Simulation summary

Within B2GP-PLYP-D3(BJ)//ωB97X-D3(BJ), gaseous Ge(OH)(Me-amd) (name: (N,N'-dimethylacetamidinato)(hydroxo)germanium) (remark: not checked against measurements) is found to have a vertical ionization energy of 8.19 eV, an adiabatic ionization energy of 7.49 eV, an adiabatic electron affinity (the anion is rearranged) of 0.00 eV and an anion vertical detachment energy (the anion is rearranged) of 0.95 eV. Within PBE0-D3(BJ)//ωB97X-D3(BJ), gaseous PH2Me (name: methylphosphine) is found to have a vertical ionization energy of 9.53 eV. Within B2GP-PLYP-D3(BJ)//ωB97X-D3(BJ), gaseous C6F12O (name: perfluoro(2-methyl-3-pentanone)) is found to have a vertical ionization energy of 11.84 eV, an adiabatic ionization energy of 11.20 eV and an adiabatic electron affinity of 1.65 eV. gaseous GaCpMe (name: (cyclopentadienyl)(methyl)gallium) was studied in ωB97M-V//ωB97X-D3(BJ) (remark: not checked against measurements), where its vertical ionization energy equals 6.87 eV, its adiabatic ionization energy equals 5.33 eV, its vertical electron affinity equals 0.80 eV, its adiabatic electron affinity (the anion is rearranged) equals 1.67 eV and its anion vertical detachment energy (the anion is rearranged) equals 2.40 eV. Within r²SCAN-D4//ωB97X-D3(BJ), gaseous Re(NMe2) (name: (dimethylamido)rhenium) (remark: not checked against measurements) is found to have a vertical ionization energy of 6.46 eV, a vertical electron affinity of 0.50 eV and an adiabatic electron affinity of 0.67 eV. Within ωB97M-V//ωB97X-D3(BJ), gaseous Se(iPr)Cl (name: chloro(isopropyl)selenium) (remark: not checked against measurements) is found to have a vertical ionization energy of 8.61 eV, an adiabatic ionization energy of 8.50 eV, a vertical electron affinity of 0.01 eV, an adiabatic electron affinity of 1.46 eV and an anion vertical detachment energy of 2.98 eV. gaseous MoO(OEt) (name: ethoxooxomolybdenum) was studied in r²SCAN-D4//ωB97X-D3(BJ) (remark: not checked against measurements), where its vertical ionization energy equals 7.77 eV, its adiabatic ionization energy equals 7.64 eV, its vertical electron affinity equals 0.66 eV, its adiabatic electron affinity equals 0.74 eV and its anion vertical detachment energy equals 0.74 eV. gaseous InMe3(py) (name: trimethyl(pyridine)indium) was studied in ωB97M-V//ωB97X-D3(BJ) (remark: not checked against measurements), where its vertical ionization energy equals 8.20 eV, its adiabatic ionization energy equals 7.17 eV, its vertical electron affinity equals 0.05 eV, its adiabatic electron affinity equals 0.54 eV and its anion vertical detachment energy equals 0.80 eV. gaseous HfCp2Cl2 (name: dichlorobis(cyclopentadienyl)hafnium) was studied in PBE0-D3(BJ)//ωB97X-D3(BJ) (remark: not checked against measurements), where its vertical ionization energy equals 8.39 eV, its adiabatic ionization energy equals 8.16 eV, its vertical electron affinity equals 0.19 eV, its adiabatic electron affinity equals 0.61 eV and its anion vertical detachment energy equals 0.94 eV. Within r²SCAN-D4//ωB97X-D3(BJ), gaseous Si(SiCl3) (name: (trichlorosilyl)silicon) (remark: not checked against measurements) is found to have a vertical ionization energy of 7.93 eV, an adiabatic ionization energy (the cation is rearranged) of 7.52 eV, a vertical electron affinity of 1.16 eV, an adiabatic electron affinity of 2.52 eV and an anion vertical detachment energy of 3.00 eV. gaseous GeH2I2 (name: diiodogermane) was studied in CCSD(T)//ωB97X-D3(BJ), where its vertical ionization energy equals 9.44 eV. gaseous SbO2Cl (name: chlorodioxoantimony) was studied in CCSD(T)//ωB97X-D3(BJ) (remark: not checked against measurements), where its vertical ionization energy equals 11.53 eV, its adiabatic ionization energy equals 11.01 eV, its vertical electron affinity equals 1.86 eV, its adiabatic electron affinity equals 3.29 eV and its anion vertical detachment energy equals 4.29 eV. gaseous IrBr(CO)3 (name: bromotricarbonyliridium) was studied in B2GP-PLYP-D3(BJ)//ωB97X-D3(BJ) (remark: not checked against measurements), where its vertical ionization energy equals 9.26 eV, its adiabatic ionization energy equals 9.14 eV, its vertical electron affinity equals 1.30 eV, its adiabatic electron affinity equals 1.66 eV and its anion vertical detachment energy equals 2.03 eV. gaseous MoO2Br2 (name: dibromodioxomolybdenum) was studied in ωB97M-V//ωB97X-D3(BJ) (remark: not checked against measurements), where its vertical ionization energy equals 11.24 eV, its adiabatic ionization energy equals 10.97 eV, its vertical electron affinity equals 2.30 eV and its adiabatic electron affinity equals 2.90 eV. Within r²SCAN-D4//ωB97X-D3(BJ), gaseous Mg(OMe)2 (name: dimethoxomagnesium) (remark: not checked against measurements) is found to have a vertical ionization energy of 8.54 eV, an adiabatic ionization energy of 8.58 eV, an adiabatic electron affinity of 0.50 eV and an anion vertical detachment energy of 1.31 eV. Within r²SCAN-D4//ωB97X-D3(BJ), gaseous As(CF3)2 (name: bis(trifluoromethyl)arsenic) (remark: not checked against measurements) is found to have a vertical ionization energy of 10.24 eV, an adiabatic ionization energy (the cation is rearranged) of 8.92 eV, a vertical electron affinity of 2.21 eV, an adiabatic electron affinity of 2.47 eV and an anion vertical detachment energy of 2.64 eV. Within CCSD(T)//ωB97X-D3(BJ), gaseous SCl3 (name: sulfur trichloride) (remark: not checked against measurements) is found to have a vertical ionization energy of 9.35 eV, a vertical electron affinity of 2.80 eV and an anion vertical detachment energy of 4.39 eV. gaseous GeEt (name: ethylgermanium) was studied in PBE0-D3(BJ)//ωB97X-D3(BJ) (remark: not checked against measurements), where its vertical ionization energy equals 6.99 eV, its adiabatic ionization energy equals 6.82 eV, its vertical electron affinity equals 0.86 eV, its adiabatic electron affinity equals 0.91 eV and its anion vertical detachment energy equals 0.95 eV. gaseous WF6(NHMe2) (name: (dimethylamine)hexafluorotungsten) was studied in r²SCAN-D4//ωB97X-D3(BJ) (remark: not checked against measurements), where its vertical ionization energy equals 11.28 eV, its adiabatic ionization energy (the cation is in loosely held pieces) equals 8.34 eV, its vertical electron affinity equals 1.18 eV, its adiabatic electron affinity (the anion is in loosely held pieces) equals 2.24 eV and its anion vertical detachment energy (the anion is in loosely held pieces) equals 3.22 eV. gaseous LaFCl2 (name: dichlorofluorolanthanum) was studied in ωB97M-V//ωB97X-D3(BJ), where its vertical ionization energy equals 11.24 eV. Within CCSD(T)//ωB97X-D3(BJ), gaseous GeF3Br (name: bromotrifluorogermane) is found to have a vertical ionization energy of 12.36 eV. Within B2GP-PLYP-D3(BJ)//ωB97X-D3(BJ), gaseous Si(OtBu)2 (name: bis(tert-butoxo)silicon) (remark: not checked against measurements) is found to have a vertical ionization energy of 8.38 eV and an adiabatic ionization energy of 7.77 eV. gaseous Zn(NCO) (name: (isocyanato)zinc) was studied in r²SCAN-D4//ωB97X-D3(BJ) (remark: not checked against measurements), where its vertical ionization energy equals 9.30 eV, its adiabatic ionization energy equals 9.03 eV, its vertical electron affinity equals 1.92 eV, its adiabatic electron affinity equals 2.14 eV and its anion vertical detachment energy equals 2.66 eV. Within B2GP-PLYP-D3(BJ)//ωB97X-D3(BJ), gaseous Ru(O)H (name: hydridooxoruthenium) (remark: not checked against measurements) is found to have a vertical ionization energy of 9.14 eV.